Computed values

r2SCAN+rVV10 run on TiN (100), bare, tetrakis(dimethylamido)hafnium adsorbed on a full inhibitor layer of pyridine (bound by pyridine → C5H4N* + ½ H2; 4.5 per nm²), less one molecule per cell,, 1.78 nm² periodic slab model (remark: not checked against measurements; its electronic state is in doubt) finished: molecular adsorption energy (negative if bound) = -0.71 eV